According to AM05, CsRbSrSe2O8 (R3m) (remark: doubtful: it includes the strain energy of another functional's geometry) has an E_mix (ref. Rb2SrSe2O8 and Cs2SrSe2O8, both R-3m) of 2.545 meV atom⁻¹.